Computed values

Crystal & Symmetry & Case & Functional & Mean transverse strain [%] \\
\hline
ordered Zn$_{0.5}$Cd$_{0.5}$Ge$_{0.5}$Si$_{0.5}$O$_{3}$ & R3, rhombohedral & +1% [0001] uniaxial strain & DFT-r2SCAN & -0.159 \\
BiSbSeTe$_{2}$ & R3m, rhombohedral & -1.2% [0001] uniaxial strain & PBE+D3(BJ) & 0.335 \\
Y2CoGa8 & P4/mmm & -1% uniaxial strain along [001] & DFT-PBE & 0.258 \\
LiNbO3-type ZnTiO3 & R3c & +1% uniaxial strain along [1-100] & DFT-PBE & -0.339 \\
eta-Hf3N2 & R-3m & -2% uniaxial strain along [0001] & DFT-PBE & 0.518 \\
ordered In$_{0.75}$Ga$_{0.125}$Al$_{0.125}$N & P3m1, trigonal & -4.5% [0001] uniaxial strain & DFT-PBEsol & 1.313 \\
YAH (yttrium monoaluminate) & - & -1.6% [1$\bar{1}$00] uniaxial strain & DFT-r2SCAN & 0.517 \\
TiW$_{2}$MoS$_{8}$ & P3m1, trigonal & +1.5% [11$\bar{2}$0] uniaxial strain & PBE+D3(BJ) & -0.288 \\
ordered InGa$_{0.5}$Al$_{0.5}$O$_{3}$ & R3, rhombohedral & -1.5% [1$\bar{1}$00] uniaxial strain & DFT-PBEsol & 0.499 \\
4H-carborundum & - & -1.6% [0001] uniaxial strain & DFT-PBEsol & 0.162 \\
HfTaNbC3 & P3m1 & -1% uniaxial strain along [0001] & DFT-PBE & 0.251 \\
Ta$_{2}$NbN$_{3}$ & P3, trigonal & -0.8% [11$\bar{2}$0] uniaxial strain & DFT-r2SCAN & 0.205 \\